First-principles data

antipolar orthorhombic (Pbca) ZrO2 with Ge on 3.12% of the cation sites and uncompensated vacancies on 3.12% of the O sites (stress-free, one quasi-random Zr31GeO62 cell) was studied in r2SCAN+rVV10, where its average Bader charge of Ge equals 0.45 e, its average Bader charge of Zr equals 2.67 e and its average Bader charge of O equals -1.34 e.
Within r2SCAN+rVV10, tetragonal ZrO2:Ge (P42/nmc, Ge at 6.25% of cations) (clamped to the polar phase's (001) plane at 0% biaxial strain, in its own lowest orientation, one quasi-random Zr30Ge2O64 cell) is found to have an average Bader charge of Ge of 2.50 e, an average Bader charge of Zr of 2.69 e and an average Bader charge of O of -1.34 e.
Within r2SCAN+rVV10, antipolar orthorhombic (Pbca) Hf0.25Zr0.75O2 with Ge on 6.25% of the cation sites (stress-free, one quasi-random Zr23Hf7Ge2O64 cell) is found to have an average Bader charge of Ge of 2.49 e, an average Bader charge of Zr of 2.69 e, an average Bader charge of Hf of 2.73 e and an average Bader charge of O of -1.34 e.
ZrO2:Ge (6.25 cat%) in the monoclinic P21/c phase (stress-free, one quasi-random Zr30Ge2O64 cell) was studied in r2SCAN+rVV10, where its average Bader charge of Ge equals 2.52 e, its average Bader charge of Zr equals 2.68 e and its average Bader charge of O equals -1.34 e.